Computed values

| crystal | space group | system | method | remark | result |
|---|---|---|---|---|---|
| calcite-type FeBO3 | - | [0001] axis strained uniaxially by -0.8% | GGA-PBEsol | not the ground state | net magnetization 0.91 μ_B/atom |
| GaAlO3 | R-3 | -3% uniaxial strain along [11-20], other dimensions held | GGA-PBE | - | strain energy 10.99 meV/atom; stress along the uniaxial loading direction (positive for tension) -12.81 GPa |